{"formula": "Li3P2O2N3", "sg": "P2_1, no. 4", "xc": "r²SCAN", "volumetric mass density [g/cc]": 2.75, "formation energy with respect to competing phases [meV atom⁻¹]": 6, "cohesive energy [eV atom⁻¹]": 4.77}
{"formula": "TlGaSe2-type thallium indium disulfide", "xc": "r²SCAN", "volumetric mass density [g/cc]": 5.59, "formation energy with respect to competing phases [meV atom⁻¹]": 8, "cohesive energy [eV atom⁻¹]": 3.29}
{"formula": "CHBr3", "sg": "P-3, no. 147", "xc": "r2SCAN+rVV10", "volumetric mass density [g/cc]": 3.63, "formation energy with respect to competing phases [meV atom⁻¹]": 144, "cohesive energy [eV atom⁻¹]": 2.86}
{"formula": "NaPbCl3", "sg": "Pnma, no. 62", "xc": "r2SCAN+rVV10", "volumetric mass density [g/cc]": 4.62, "cohesive energy [eV atom⁻¹]": 3.34}
{"formula": "BiCu2BS4", "sg": "I-42m, no. 121", "xc": "r²SCAN", "volumetric mass density [g/cc]": 5.45, "formation energy with respect to competing phases [meV atom⁻¹]": 61, "cohesive energy [eV atom⁻¹]": 3.85}
{"formula": "NiPtO2(OH)2", "sg": "Fdd2, no. 43", "xc": "r2SCAN+U", "volumetric mass density [g/cc]": 8.03}
{"formula": "AgPaSe3", "sg": "Cmc2_1, no. 36", "xc": "r2SCAN+D4", "volumetric mass density [g/cc]": 7.68, "D(E_F) [per eV per atom]": 0.074}
{"formula": "PbFCl-type EuBrF", "sg": "P4/nmm", "xc": "r²SCAN", "volumetric mass density [g/cc]": 6.45, "formation energy with respect to competing phases [meV atom⁻¹]": -60, "cohesive energy [eV atom⁻¹]": 4.75}